{"compound": "YZrIn", "space_group": "I4mm", "method": "r2SCAN", "density ρ [g cm⁻³]": 6.377, "mean nearest-neighbor separation [Å]": 3.177, "unit-cell edge length a [Å]": 3.455, "lattice constant c [Å]": 12.87, "average Y-site bond length (12 nearest neighbors) [Å]": 3.365}
{"compound": "Ti2RuAl5", "space_group": "Cmmm", "method": "r2SCAN", "density ρ [g cm⁻³]": 4.575, "mean nearest-neighbor separation [Å]": 2.720, "unit-cell edge length a [Å]": 7.877, "cell parameter along the b axis [Å]": 7.890, "lattice constant c [Å]": 3.874, "average Ru-site bond length (12 nearest neighbors) [Å]": 2.757}
{"compound": "tetragonal AuAlSe2", "space_group": "P-4m2", "method": "r2SCAN+rVV10", "density ρ [g cm⁻³]": 6.980, "mean nearest-neighbor separation [Å]": 2.598, "unit-cell edge length a [Å]": 4.005, "lattice constant c [Å]": 5.664, "average Au-site bond length (8 nearest neighbors) [Å]": 2.715}
{"compound": "Ti2As3S", "space_group": "P4mm", "method": "r2SCAN", "density ρ [g cm⁻³]": 5.823, "mean nearest-neighbor separation [Å]": 2.620, "unit-cell edge length a [Å]": 3.641, "lattice constant c [Å]": 7.585, "average Ti-site bond length (9 nearest neighbors) [Å]": 2.716}
{"compound": "cubic TiAuCuZn", "space_group": "F-43m", "method": "r2SCAN", "density ρ [g cm⁻³]": 10.54, "mean nearest-neighbor separation [Å]": 2.674, "unit-cell edge length a [Å]": 6.175, "average Ti-site bond length (8 nearest neighbors) [Å]": 2.674}
{"compound": "hexagonal disodium peroxide (NaO)", "space_group": "P-62m", "measured": "density = 2.55 g/cm³ (293 K), a = 6.22, c = 4.47 Å (hexagonal)", "method": "r2SCAN", "density ρ [g cm⁻³]": 2.668, "mean nearest-neighbor separation [Å]": 1.933, "unit-cell edge length a [Å]": 6.156, "lattice constant c [Å]": 4.435, "average Na-site bond length (6 nearest neighbors) [Å]": 2.366}
{"compound": "tetragonal Sc3CoNiZn", "space_group": "I4/mmm", "method": "PBEsol", "density ρ [g cm⁻³]": 5.540, "mean nearest-neighbor separation [Å]": 2.707, "unit-cell edge length a [Å]": 4.451, "lattice constant c [Å]": 19.24, "average nearest-neighbor distance around Co (CN = 8) [Å]": 2.694, "average nearest-neighbor distance around Ni (CN = 8) [Å]": 2.693}
{"compound": "rhombohedral magnesium monosulfide (MgS)", "space_group": "R3m", "measured": "MgS (cubic, Fm-3m): density = 2.68 g/cm³ (298 K)", "method": "r2SCAN", "density ρ [g cm⁻³]": 2.063, "mean nearest-neighbor separation [Å]": 2.451, "unit-cell edge length a [Å]": 4.015, "lattice constant c [Å]": 39.01, "average S-site bond length (4 nearest neighbors) [Å]": 2.452}
{"compound": "monoclinic HfTiSe4", "space_group": "C2/c", "method": "r2SCAN+rVV10", "density ρ [g cm⁻³]": 6.336, "mean nearest-neighbor separation [Å]": 2.583, "unit-cell edge length a [Å]": 12.28, "cell parameter along the b axis [Å]": 7.316, "lattice constant c [Å]": 6.329, "angle between the a and c axes of the conventional cell [deg]": 90.03}
{"compound": "NbV2In3", "space_group": "C2/m", "method": "r2SCAN", "density ρ [g cm⁻³]": 8.313, "mean nearest-neighbor separation [Å]": 2.841, "unit-cell edge length a [Å]": 9.621, "cell parameter along the b axis [Å]": 4.059, "lattice constant c [Å]": 5.952, "angle between the a and c axes of the conventional cell [deg]": 112.0}
{"compound": "trigonal NbVW", "space_group": "P3m1", "method": "r2SCAN", "density ρ [g cm⁻³]": 11.57, "mean nearest-neighbor separation [Å]": 2.718, "unit-cell edge length a [Å]": 4.435, "lattice constant c [Å]": 2.762, "average Nb-site bond length (14 nearest neighbors) [Å]": 2.912}
{"compound": "triclinic AgAuBr2Cl2", "space_group": "P-1", "method": "r2SCAN+D3(BJ)", "density ρ [g cm⁻³]": 5.696, "mean nearest-neighbor separation [Å]": 2.427, "unit-cell edge length a [Å]": 4.114, "cell parameter along the b axis [Å]": 6.695, "lattice constant c [Å]": 12.02, "avg. NN distance (Cl) [Å]": 2.315}
{"compound": "tetragonal YIn4As5", "space_group": "I-4m2", "method": "r2SCAN", "density ρ [g cm⁻³]": 5.182, "mean nearest-neighbor separation [Å]": 2.666, "unit-cell edge length a [Å]": 4.361, "lattice constant c [Å]": 31.09, "average As-site bond length (4 nearest neighbors) [Å]": 2.679}
{"compound": "ZrTi", "space_group": "P-3m1", "system": "4 + 4 superlattice", "method": "PBEsol", "density ρ [g cm⁻³]": 5.903, "mean nearest-neighbor separation [Å]": 2.917, "unit-cell edge length a [Å]": 3.038, "lattice constant c [Å]": 19.59, "average nearest-neighbor distance around Ti (CN = 12) [Å]": 2.952, "average nearest-neighbor distance around Zr (CN = 12) [Å]": 3.100}
{"compound": "orthorhombic HfZr2GeO8", "space_group": "Cmm2", "method": "r2SCAN", "density ρ [g cm⁻³]": 6.548, "mean nearest-neighbor separation [Å]": 1.985, "unit-cell edge length a [Å]": 6.700, "cell parameter along the b axis [Å]": 6.716, "lattice constant c [Å]": 6.330, "average Zr-site bond length (6 nearest neighbors) [Å]": 2.101}
{"compound": "tetragonal CaPtAl3", "space_group": "I4mm", "method": "r2SCAN", "density ρ [g cm⁻³]": 5.357, "mean nearest-neighbor separation [Å]": 2.624, "unit-cell edge length a [Å]": 4.213, "lattice constant c [Å]": 11.04, "average Ca-site bond length (16 nearest neighbors) [Å]": 3.348}
{"compound": "monoclinic Li3AgSi2O6", "space_group": "P21", "method": "r2SCAN", "density ρ [g cm⁻³]": 3.546, "mean nearest-neighbor separation [Å]": 1.761, "unit-cell edge length a [Å]": 6.282, "cell parameter along the b axis [Å]": 4.336, "lattice constant c [Å]": 9.661, "angle between the a and c axes of the conventional cell [deg]": 91.47}
{"compound": "monoclinic TlCdFI2", "space_group": "P21/m", "method": "rVV10", "density ρ [g cm⁻³]": 6.258, "mean nearest-neighbor separation [Å]": 2.626, "unit-cell edge length a [Å]": 8.154, "cell parameter along the b axis [Å]": 4.359, "lattice constant c [Å]": 9.167, "angle between the a and c axes of the conventional cell [deg]": 106.2}
{"compound": "orthorhombic NiInSn", "space_group": "Ima2", "method": "r2SCAN", "density ρ [g cm⁻³]": 8.788, "mean nearest-neighbor separation [Å]": 2.720, "average nearest-neighbor distance around In (CN = 15) [Å]": 3.160, "average nearest-neighbor distance around Sn (CN = 15) [Å]": 3.160}
{"compound": "tetragonal ScAgS2", "space_group": "P-421m", "method": "HSE06", "density ρ [g cm⁻³]": 4.648, "mean nearest-neighbor separation [Å]": 2.552, "unit-cell edge length a [Å]": 6.364, "lattice constant c [Å]": 3.827, "average nearest-neighbor distance around Sc (CN = 6) [Å]": 2.650}
{"compound": "NiPd2Sn", "space_group": "P4/mmm", "method": "r2SCAN", "density ρ [g cm⁻³]": 10.80, "mean nearest-neighbor separation [Å]": 2.767, "average nearest-neighbor distance around Pd (CN = 12) [Å]": 2.769, "average nearest-neighbor distance around Ni (CN = 12) [Å]": 2.769}
{"compound": "monoclinic Ti2Bi5S12", "space_group": "C2/m", "method": "r2SCAN", "density ρ [g cm⁻³]": 5.515, "mean nearest-neighbor separation [Å]": 2.592, "unit-cell edge length a [Å]": 15.44, "cell parameter along the b axis [Å]": 7.126, "lattice constant c [Å]": 8.679, "angle between the a and c axes of the conventional cell [deg]": 105.9}
{"compound": "orthorhombic GaBiSe4", "space_group": "Cmmm", "method": "r2SCAN", "density ρ [g cm⁻³]": 6.042, "mean nearest-neighbor separation [Å]": 2.599, "unit-cell edge length a [Å]": 8.863, "cell parameter along the b axis [Å]": 8.896, "lattice constant c [Å]": 4.145, "average Se-site bond length (3 nearest neighbors) [Å]": 2.707}
{"compound": "tetragonal Ti2NiPtGe2", "space_group": "P-4m2", "method": "PBEsol", "density ρ [g cm⁻³]": 8.580, "mean nearest-neighbor separation [Å]": 2.463, "average nearest-neighbor distance around Pt (CN = 8) [Å]": 2.547, "average nearest-neighbor distance around Ni (CN = 8) [Å]": 2.447}